amorphous InGaZnO4, O atom (neighbours Ga at 1.83 Å (which has 4 O), Ga at 1.87 Å (4 O), In at 2.17 Å (6 O)), defect-free, quenched sample 7; HSE06 ΔSCF on r2SCAN geometries (remark: not checked against measurements; a learned potential made the glass); oxygen 1s core-level binding energy minus its mean value in the film without defects: 0.05 eV
W(110) (clean surface), O atom (bonded to Ru, and to 3 W of the surface; one of 3 alike) of intact adsorbed RuO4, coverage 0.88 per nm²; RPBE ΔSCF on r2SCAN+rVV10 geometries (remark: not checked against measurements; partly dissociated, with a bond stretched by over 18%; at best metastable, as a reacted form is lower); ΔEB(O 1s) relative to Ru-bonded O in RuO4 gas with the surface's pre-adsorption work function added: -3.28 eV
bare (010) surface of NiSi (space group Pnma, b < a and b < c), O atom (in OH; bonded to H, and to Si of the surface) of reacted acetic acid (split into C2H3O (on Ni and Si) and OH (on Si)), coverage 0.89 per nm²; r2SCAN ΔSCF on r2SCAN+rVV10 geometries (remark: not checked against measurements; the thin slab distorts; the surface is metastable, as it has a lower form; other products may be lower); O 1s BE shift (adsorbate-free surface WF added, ref. O bound to H and C in AcOH gas): -4.06 eV; initial-state part of the O 1s shift (relative to O bonded to H and C in gaseous AcOH, after adding the adsorbate-free surface's work function): -0.85 eV; final-state (screening) part of the O 1s shift (relative to O bonded to H and C in gaseous AcOH, after adding the adsorbate-free surface's work function): -3.21 eV
magnesium oxide, Mg-site Hf (Hf_Mg), charge +2, atom: O with 1 Hf at 2.08 Å and 5 Mg at 2.17 Å, 2.1 Å from the defect; HSE06 ΔSCF on r2SCAN geometries (remark: such values missed their lab check); O 1s XPS chemical shift relative to the defect-free host: 1.57 eV
clean GaAs(110), O atom (in O2; bonded to O, and to As of the surface) of reacted O3 (split into O2 (on As and Ga) and O (on Ga)), coverage 0.74 per nm²; r2SCAN ΔSCF on r2SCAN+rVV10 geometries (remark: not checked against measurements; other products may be lower; less sure, as electrons probably drifted into a level that the hole pulls down); O 1s binding energy shift relative to O bonded to O in gas-phase O3: -5.20 eV; final-state contribution to the O 1s core-level shift relative to O bonded to O in gas-phase O3: -4.14 eV
bixbyite indium oxide, In-site Li (Li_In), charge -2, on the In site with 6 O at 2.13 to 2.23 Å, atom: O with 1 Li at 2.06 Å and 3 In at 2.13 to 2.17 Å, 2.1 Å from the defect; PBEsol ΔSCF on r2SCAN geometries (remark: such values missed their lab check); O 1s XPS chemical shift relative to the defect-free host: -1.22 eV
amorphous In-Zn mixed oxide with a molar In-to-Zn ratio of 1:1, O atom (neighbours Zn at 1.95 Å (which has 4 O), Zn at 1.96 Å (5 O), In at 2.14 Å (4 O), In at 2.62 Å (6 O); 2.73 Å from the defect) at interstitial H (charge -1; as H on metal; nearest metals In at 1.8 Å, Zn at 2.3 Å, Zn at 2.6 Å, Zn at 2.7 Å and In at 3.2 Å); LAK ΔSCF on r2SCAN geometries (remark: not checked against measurements; a learned potential made the glass; usually not the lowest form at this charge; without the cell's charged background, about 0.2 eV higher per unit of positive charge); oxygen 1s core-level binding energy minus its mean value in the film without defects: -0.39 eV
4H-silicon carbide, O-N pair (O_C–N_C), 4H polytype, charge +1, on the C site with 4 Si at 1.89 Å, atom: O with 3 Si at 1.79 to 1.83 Å, part of the defect; r2SCAN ΔSCF (remark: such values missed their lab check); O 1s binding energy minus that of oxygen substituting for carbon in charge state +2: -1.13 eV; initial-state contribution to the O 1s core-level shift relative to substitutional O on the C site in charge state +2: -1.63 eV; final-state contribution to the O 1s core-level shift relative to O on the C site in charge state +2: 0.50 eV
alpha-quartz SiO2 (space group P3221), vacancy of Si, charge -4, atom: O with 1 Si at 1.54 Å, 1.7 Å from the defect; PBEsol ΔSCF on r2SCAN geometries (remark: such values missed their lab check; an unsure alignment); O 1s XPS chemical shift relative to the defect-free host: -6.60 eV
monoclinic gallium oxide, Ga-site Ta (Ta_Ga), charge +2, on the Ga site with 6 O at 1.94 to 2.07 Å, atom: O with 2 Ga at 1.90 to 2.07 Å and 1 Ta at 1.92 Å, 1.9 Å from the defect; HSE06 ΔSCF on r2SCAN geometries (remark: such values missed their lab check); O 1s BE shift referenced to the same crystallographic site in the pristine host: 1.56 eV; O 1s binding energy minus its site-averaged value in the defect-free lattice: 1.33 eV
rutile SnO2 (space group P42/mnm), F on O's site next to a vacancy of O, charge +1, atom: O with 3 Sn at 2.04 to 2.09 Å, 2.8 Å from the defect; r2SCAN ΔSCF (remark: such values missed their lab check); O 1s XPS chemical shift relative to the defect-free host: 0.44 eV; initial-state contribution to the O 1s core-level shift relative to the perfect crystal: 0.62 eV; screening contribution to the O 1s binding-energy shift with respect to the pristine crystal: -0.18 eV
amorphous phase of In-Ga-Zn-O with 4:1:1 cation stoichiometry, O atom (neighbours In at 2.08 Å (which has 5 O), In at 2.10 Å (5 O), In at 2.13 Å (6 O); 2.52 Å from the defect) at an O vacancy holding one H (charge +1; as H on metal; the missing O was bonded to 3 In and 1 Zn; nearest metals In at 2.0 Å, In at 2.2 Å, Zn at 2.3 Å, In at 2.4 Å and Zn at 3.2 Å); r2SCAN ΔSCF (remark: not checked against measurements; a learned potential made the glass; without the cell's charged background, about 0.2 eV higher per unit of positive charge); oxygen 1s core-level binding energy minus its mean value in the film without defects: 0.35 eV
amorphous Al2O3 between TiN(001) electrodes with 5.2 more O per nm², O atom (bonded to 3 Al at 1.77 to 1.90 Å; 2.4 Å from the defect's centre; 4.1 Å into the amorphous Al2O3 from the electrode's outer plane) at an O vacancy (3.8 Å into the amorphous Al2O3 from the electrode's outer plane) in a stack; r2SCAN ΔSCF (remark: atoms' shifts narrowly missed their lab check; one small model of the interface; the stack has a lower, rebuilt form; the shift's zero is unsure by a few tenths of an eV); O 1s XPS peak shift toward higher binding energy relative to the mean line of defect-free a-Al2O3 at 3–5.5 Å from the metal: 0.90 eV
amorphous phase of In-Ga-Zn-O with 1:3:2 cation stoichiometry, O atom (neighbours Ga at 1.85 Å (which has 4 O), Ga at 1.94 Å (4 O), Ga at 1.98 Å (4 O); 2.43 Å from the defect) at an O vacancy (charge +2; the missing O was bonded to 2 In and 1 Ga; nearest metals Ga at 2.0 Å, Ga at 2.4 Å, In at 2.4 Å, In at 3.0 Å and Ga at 3.0 Å); LAK ΔSCF on r2SCAN geometries (remark: not checked against measurements; a learned potential made the glass; includes a lasting rearrangement of the glass; without the cell's charged background, about 0.2 eV higher per unit of positive charge); oxygen 1s core-level binding energy minus its mean value in the film without defects: 0.94 eV
amorphous In-Ga-Zn oxide (In:Ga:Zn = 10:1:1), O atom (neighbours In at 2.04 Å (which has 5 O), In at 2.08 Å (5 O), In at 2.22 Å (5 O); 2.71 Å from the defect) at interstitial H (charge -1; as H on metal; nearest metals In at 1.8 Å, In at 1.8 Å, In at 3.2 Å, In at 3.3 Å and In at 3.5 Å); LAK ΔSCF on r2SCAN geometries (remark: not checked against measurements; a learned potential made the glass; usually not the lowest form at this charge; includes a lasting rearrangement of the glass; without the cell's charged background, about 0.2 eV higher per unit of positive charge); oxygen 1s core-level binding energy minus its mean value in the film without defects: -0.18 eV
amorphous phase of In-Ga-Zn-O with 3:1:2 cation stoichiometry, O atom (neighbours Zn at 1.95 Å (which has 4 O), In at 2.04 Å (5 O), In at 2.08 Å (5 O); 3.53 Å from the defect) at an O vacancy holding one H (charge -1; as H on metal; the missing O was bonded to 1 In, 1 Ga and 2 Zn; nearest metals Zn at 1.9 Å, Ga at 1.9 Å, Zn at 2.4 Å, In at 3.2 Å and Ga at 3.4 Å); LAK ΔSCF on r2SCAN geometries (remark: not checked against measurements; a learned potential made the glass; it may ionize in a larger cell; metals trap two of the electrons, and in HSE06 such forms are almost never as stable as charge +1; without the cell's charged background, about 0.2 eV higher per unit of positive charge); oxygen 1s core-level binding energy minus its mean value in the film without defects: -0.51 eV
amorphous Al2O3 on amorphous InGa3Zn2O8, O atom (bonded to 1 Al at 1.74 Å, 1 Ga at 1.85 Å and 1 Zn at 2.01 Å; 4.0 Å from the defect's centre; 1.1 Å into the amorphous InGa3Zn2O8 from the interface) at an O vacancy with added 2 H (charge +4; 1.1 Å into the amorphous Al2O3 from the interface) in a stack; PBEsol ΔSCF on HSE06 geometries (remark: atoms' shifts narrowly missed their lab check; one small model of the interface; includes a wider rearrangement of the stack; atoms move off their sites; the passivant doesn't stay bonded at the defect); oxygen 1s binding energy minus its average over the interior of the amorphous InGa3Zn2O8 lacking the defect: 0.66 eV; O 1s binding energy shift due to initial-state effects, relative to the line averaged over the interior of the amorphous InGa3Zn2O8 before the defect is introduced: 0.17 eV; core-hole screening part of the oxygen 1s XPS peak shift from the mean position inside the defect-free amorphous InGa3Zn2O8 layer: 0.49 eV
amorphous In-Ga-Zn oxide (In:Ga:Zn = 3:1:1), O atom (of a hydroxyl; neighbours Ga at 1.85 Å (which has 4 O), In at 2.10 Å (5 O); H at 0.997 Å; 1.0 Å from the defect) at interstitial H (charge -1; as a hydroxyl; nearest metals Ga at 2.5 Å, In at 2.7 Å, In at 3.0 Å, In at 3.0 Å and In at 3.3 Å); LAK ΔSCF on r2SCAN geometries (remark: a learned potential made the glass; it may ionize in a larger cell; metals trap two of the electrons, and in HSE06 such forms are almost never as stable as charge +1; includes a lasting rearrangement of the glass; without the cell's charged background, about 0.2 eV higher per unit of positive charge); oxygen 1s core-level binding energy minus its mean value in the film without defects: 1.80 eV
amorphous In-Ga mixed oxide with a molar In-to-Ga ratio of 3:1, O atom (neighbours Ga at 1.86 Å (which has 4 O), In at 2.09 Å (6 O), In at 2.15 Å (6 O); 3.41 Å from the defect) at an O vacancy (charge +2; the missing O was bonded to 3 In and 1 Ga; nearest metals In at 2.4 Å, In at 2.4 Å, In at 2.7 Å, Ga at 3.0 Å and Ga at 3.5 Å); r2SCAN ΔSCF (remark: not checked against measurements; a learned potential made the glass; includes a lasting rearrangement of the glass; without the cell's charged background, about 0.2 eV higher per unit of positive charge); oxygen 1s core-level binding energy minus its mean value in the film without defects: -0.05 eV
amorphous HfO2 on amorphous In3GaZn2O8, O atom (bonded to 1 H at 0.97 Å and 2 Hf at 2.18 to 2.25 Å; bonded to the added H; 1.2 Å into the amorphous HfO2 from the interface) at an O vacancy with added H (charge +3; 0.3 Å into the amorphous HfO2 from the interface) in a stack; PBEsol ΔSCF on HSE06 geometries (remark: atoms' shifts narrowly missed their lab check; one small model of the interface; includes a wider rearrangement of the stack; atoms move off their sites; the passivant doesn't stay bonded at the defect); ΔEB(O 1s) relative to the same atom in the defect-free system: 2.30 eV; initial-state term of ΔEB(O 1s) relative to the same atom in the defect-free model: 1.65 eV; final-state relaxation contribution to the O 1s BE shift vs. the same atom with no defect: 0.65 eV
amorphous phase of In-Ga-Zn-O with 1:1:2 cation stoichiometry, O atom (neighbours Ga at 1.82 Å (which has 4 O), Zn at 1.90 Å (5 O), Zn at 2.03 Å (4 O), Zn at 2.22 Å (5 O)), defect-free, quenched sample 4; r2SCAN ΔSCF (remark: not checked against measurements; a learned potential made the glass); oxygen 1s core-level binding energy minus its mean value in the film without defects: -0.49 eV
SiO2/Si(110) interface, O atom (bonded to 2 Si at 1.64 to 1.67 Å with an angle of 120°; 1.5 Å from the defect's centre; 0.2 Å into the Si from the interface) at a Si vacancy (charge -1; spin moment 1 μB; 1.0 Å into the Si from the interface) in a stack; PBEsol ΔSCF on HSE06 geometries (remark: atoms' shifts narrowly missed their lab check; one small model of the interface; the mean of any spin-split line); ΔEB(O 1s) relative to the same atom in the defect-free system: -0.24 eV
amorphous In-Ga mixed oxide with a molar In-to-Ga ratio of 1:1, O atom (of a hydroxyl; neighbours Ga at 2.13 Å (which has 5 O), In at 2.24 Å (5 O), In at 2.36 Å (6 O), In at 2.57 Å (6 O); H at 1.011 Å; 1.01 Å from the defect) at interstitial H (charge -1; as a hydroxyl; nearest metals Ga at 2.5 Å, In at 2.6 Å, In at 2.8 Å, In at 2.9 Å and In at 3.0 Å); LAK ΔSCF on r2SCAN geometries (remark: a learned potential made the glass; metals trap two of the electrons, and in HSE06 such forms are almost never as stable as charge +1; includes a lasting rearrangement of the glass; without the cell's charged background, about 0.2 eV higher per unit of positive charge); oxygen 1s core-level binding energy minus its mean value in the film without defects: 0.74 eV
amorphous Al2O3 film on amorphous In3GaZn2O8, O atom (bonded to 1 H at 1.02 Å and 2 Al at 1.75 to 1.81 Å; bonded to the added H; 3.6 Å into the amorphous Al2O3 from the interface) at interstitial H (charge +1; 4.1 Å into the amorphous Al2O3 from the interface) in a stack; PBEsol ΔSCF on HSE06 geometries (remark: atoms' shifts narrowly missed their lab check; one small model of the interface; includes a wider rearrangement of the stack; includes this model's interface dipole); oxygen 1s binding energy minus its average over the interior of the amorphous In3GaZn2O8 lacking the defect: 2.15 eV; O 1s binding energy shift due to initial-state effects, relative to the line averaged over the interior of the amorphous In3GaZn2O8 before the defect is introduced: 0.37 eV; core-hole screening part of the oxygen 1s XPS peak shift from the mean position inside the defect-free amorphous In3GaZn2O8 layer: 1.78 eV